Within RPBE//r2SCAN+rVV10, the reaction SiH2Cl* → SiH2* + Cl* (decomposition of an adsorbed fragment; the group's Cl moves to a surface Si atom that is three or more bonds from its site, and its Si atom bonds to a surface Si atom that is two bonds from its site) at the two atoms of one dimer (Si-SiH2Cl and Si-Cl) on otherwise clean silicon(001)-2×1, strained by −3.0% in-plane (2.22 nm² cell) (remark: r2SCAN+rVV10 missed its lab check on barriers; a state with two lone dangling bonds may have a lower, spin-polarized form; the reference surface relaxed to a lower form) is found to have a barrier height of 0.60 eV and a reverse activation barrier Ea(rev) of 0.73 eV.